Compound; Case; Functional; Result
second intermediate in the aqueous cleavage of the Ge-O bond of Ge(GeH3)(OH)2-OGeH3 (a cluster model of germanium's native oxide) by HF with H3O⁺; "3 further explicit waters, etchant at 1 mol/L, its parts already together, associative path; at this point: adduct"; B3LYP-D4/C-PCM; "internuclear distance of the scissile Ge–O bond to the leaving group 1.877 Å; internuclear separation R(Ge–F) of the new bond 1.868 Å; entering group–reaction centre–leaving group bond angle 86 deg"
first transition state for Ge–O bond cleavage in Ge(OGeH₃)₂(OH)-OGeH₃ (GeO₂ cluster model) by HF in water; "3 further explicit waters, etchant at 1 mol/L, associative path; at this point: Ge-F forms"; B3LYP-D4/C-PCM; "internuclear distance of the scissile Ge–O bond to the leaving group 1.778 Å; modulus of the imaginary frequency ωi 122 cm-1; length of the forming Ge–F bond 2.461 Å; bond angle between the attacking and departing groups 82 deg"
the third transition state in the aqueous cleavage of the Ge-O bond of Ge(OH)3-OGe(OH)3 (a cluster model of GeO2) by H3PO4; "1 further explicit water, etchant at 1 mol/L, associative path; at this point: 2 H transfers"; B3LYP-D4/C-PCM; "internuclear distance of the scissile Ge–O bond to the leaving group 1.855 Å; modulus of the imaginary frequency ωi 499 cm-1"